monoclinic HfO2 (space group P21/c), C on O's site next to Ta on Hf's site, charge +2, spin 1/2, on the O site with 3 Hf at a mean 2.08 Å, about C1 symmetry, nucleus: Hf with 6 O at 2.06 to 2.24 Å and 1 C at 2.28 Å, 2.28 Å from the atom with the most spin / hybrid DFT (HSE06) (remark: hardly checked against measurements for such a metal; the isotropic part lacks core polarization) / isotropic hyperfine coupling constant of ¹⁷⁷Hf -13.4 MHz / axial part (A∥ − A_iso)/2 of the ¹⁷⁷Hf hyperfine tensor 0.89 MHz